DFT results

the gas-phase dissociation SnMe2(NH2)2 → SnMe(NH2)2 + CH3 was studied in r2SCAN-D4//ωB97X-D3(BJ) (remark: not checked against measurements), where its bond dissociation energy D_0 equals 2.48 eV.
Within scalar-relativistic MP2, the Rh + Pt system (two neutral atoms in free space) (lowest-energy state found, with respect to the isolated atoms) (remark: not checked against measurements; lacks spin-orbit coupling, which matters here) is found to have a pair interaction energy at an interatomic distance of 1.8 Å of 0.997 eV, a pair interaction energy at an interatomic distance of 2 Å of -1.847 eV and a pair interaction energy at an interatomic distance of 2.2 Å of -3.274 eV.
The reaction Si-O + H2O → Si-OH + H-O of one molecule with one Si-O bond in amorphous phase of Y2Si2O7 (at one 1.66 Å bond picked as typical, with the attacked Si bonded to 4 O, and the leaving O to 1 Si and 2 Y at angles of 99° and 126° to the bond, in the product) was studied in r2SCAN+rVV10 (remark: a learned potential made the glass; other bonds change too), where its distance between the attacked Si and the leaving O equals 3.20 Å, its r(Si_attacked–O_molecule) equals 1.68 Å, its O(molecule)–H(transferred) distance equals 2.86 Å and its d(O_leaving–H_transferred) equals 0.99 Å.
Mo_Zr in ZrSi2(021) (Si-terminated, site depth 4.6 Å) (axes c < a < b) was studied in BEEF-vdW on rescaled rev-vdW-DF2 geometries (remark: the same calculation in rev-vdW-DF2 missed its lab check on pure metals), where its formation energy of substitutional Mo on the Zr site (referenced to the elemental solids) equals 1.75 eV.
the aqueous reaction CH3C(O)OOH + GeH(OH)(GeH3)2 → CH3COOH + GeH(OH)(GeH3)(OGeH3) (undissociated molecules at 1 mol/L in pure water, no explicit solvent) was studied in PBE0-D3(BJ)/SMD//B3LYP-D4 (remark: checked against only a few measurements), where its Gibbs free energy of reaction at 25 °C equals -351.6 kJ/mol.
Within r2SCAN+rVV10, an inhibitor layer of ethanol (bound by EtOH → C2H5O* + ½ H2) on clean molybdenum (110) surface (1.54 nm² supercell) (remark: this method missed its lab check on layers' densities and losses) is found to have a reaction energy per molecule for raising the grafting density from 5.2 to 5.9 nm⁻² of -0.74 eV and a reaction energy per molecule for raising the grafting density from 5.9 to 6.5 nm⁻² of -0.49 eV.
Within HSE, an adatom of O on free-standing puckered monolayer SnSe (remark: the same atoms are lower as another defect; a charge between them is left out, and may be lower; an unsure charge correction; such values missed their lab check) is found to have a (0/+2) CTL above the VBM of -0.08 eV, a (0/+2) CTL below the CBM of 1.68 eV and an absolute (+2/0) transition level (vacuum level = 0) of -4.85 eV.
gaseous As(NH2)3 (name: triaminoarsine) was studied in ωB97M-V//ωB97X-D3(BJ), where its ΔE_relax (cation, neutral geometry → cation geometry) equals -0.75 eV.
YAuAl (Pnma, orthorhombic) (crystal structure from r2SCAN, cell edges b, a, c in order of increasing length) was studied in LAK, where its specific Sharvin conductance, (111) plane equals 0.476 ×10¹⁵ S/m².
Within r2SCAN + T-matrix and Boltzmann transport, P on In's site in zinc-blende InAs (F-43m) (charge +2, no free-carrier scattering, 1e20 defects/cm³) (remark: this method missed its lab check on dopants that give free carriers; the defect's scattering is probably a little low; the host's gap nearly or wholly closes in this functional) is found to have a LTC at 300 K with a 20 nm boundary MFP of 2.65 W m⁻¹ K⁻¹, a LTC at 300 K with a 100 nm boundary MFP of 5.30 W m⁻¹ K⁻¹ and a LTC at 300 K with a 1000 nm boundary MFP of 10.5 W m⁻¹ K⁻¹.
Within r2SCAN+rVV10//rev-vdW-DF2, cyclic CCCH2CH2CCCHCH adsorbed on the Ru(0001) surface (remark: the same calculation in rev-vdW-DF2 missed its lab check) is found to have a formation energy referenced to gas-phase CH4 and H2 of 8.38 eV.
Within scalar-relativistic r2SCAN, an isolated system of two neutral rhenium atoms (lowest electronic state found, unrestricted calculation) is found to have an expectation value of the S² operator with the atoms 1 Å apart of 2.40, an expectation value of the S² operator with the atoms 1.1 Å apart of 2.30, an expectation value of the S² operator with the atoms 1.2 Å apart of 2.01, an expectation value of the S² operator with the atoms 1.3 Å apart of 0.81, an expectation value of the S² operator with the atoms 1.4 Å apart of 2.01 and an expectation value of the S² operator with the atoms 1.5 Å apart of 2.01.
P_{Si} in sinoite (Si2N2O) (charge +1, atom: O with 1 P at 1.56 Å and 1 Si at 1.69 Å, 1.6 Å from the defect) was studied in HSE06 ΔSCF on r2SCAN geometries (remark: such values missed their lab check), where its O 1s core-level binding energy shift from the defect-free crystal equals 1.77 eV.
trimethylindium adsorbed on clean AlN(10-10) (undissociated, 1.08 molecules/nm²) was studied in r2SCAN+rVV10 (remark: partly dissociated, with a bond stretched by over 18%; at best metastable, as a reacted form is lower in r2SCAN+rVV10), where its net Bader charge of the adsorbate equals -0.32 e and its vacuum energy level shift on adsorption equals -0.42 eV.
Within PBEsol ΔSCF on r2SCAN+rVV10 geometries, an F atom (in F5Mo; bonded to Mo) of the adsorbed product of the step MoF6 → MoF5* + F* on bare Al(111) (coverage 0.91 per nm²) (remark: its lab check passed, but had no case like this; the product may have lower forms; a charge-transfer final state, so the main line may lie higher) is found to have a F 1s binding energy (referenced to the Fermi level, calibrated to one measured line) of 683.33 eV.
A surface O atom (bonded to 2 Hf; 0.3 Å below the surface's top heavy atom; one of 8 alike) of clean (001)-oriented monoclinic HfO2 surface was studied in PBEsol ΔSCF on r2SCAN+rVV10 geometries (remark: its lab check passed, but had no case like this; the surface is metastable, as it has a lower form), where its O 1s ionization potential (IP, relative to vacuum, aligned to one experimental line) equals 535.28 eV and its ΔBE(O 1s) vs. the substrate peak equals -0.90 eV.